Calculated properties

Calculations on monoclinic WSe3 [P21/c, monoclinic] with LAK (remark: doubtful: it includes the strain energy of another functional's geometry) yield an E_f of -0.10 eV per atom.

With DFT-HSE06, we obtain for hexagonal MoSeTe [P-6m2, hexagonal] (under uniaxial strain of +2.25% in the [1-100] direction, other dimensions fixed) a theoretical smallest valence-to-conduction band gap at the same k-point of 0.927 eV.

With DFT-PBE, we obtain for InCu7O4 [P2/m] a V/N of 14.7 Å³ per atom.

With PET-OMat-S (machine-learned potential), we obtain for orthorhombic ZrMo3Fe3Sn6 [Cmm2, orthorhombic] a B_0 of 120 GPa.

Calculations on Fe2Ag4GaSi [R-3m] with DFT-PBEsol yield a net magnetization of 0.77 Bohr magnetons per atom.

Calculations on cubic Au3Mg [Pm-3m, cubic] with DFT-r2SCAN yield a density of states within about 0.2 eV of the Fermi energy of 0.305 states/eV per atom and an average Fermi velocity of 11.21 10⁵ m/s.

With DFT-PBE, we obtain for rhombohedral Li16Nb2N8O [R-3, rhombohedral] (biaxially strained by +0.75% in the (11-20) plane) an E_strained − E_unstrained of 0.522 meV atom⁻¹ and an average in-plane stress (tensile positive) of 1.213 GPa.

Calculations on fluorite-type SiO2 with PBE+D3(BJ) (remark: doubtful: it includes the strain energy of another functional's geometry) yield a total energy with respect to the P1 structure of 831.7 meV atom⁻¹.